First-principles data

PBE0-D3(BJ)//ωB97X-D3(BJ) predicts that gaseous MoF5⁻ (triplet, anion of: molybdenum pentafluoride) (remark: the singlet is spin-contaminated, so the true gap is probably about twice this) has a triplet-to-singlet electronic energy change of 0.40 eV.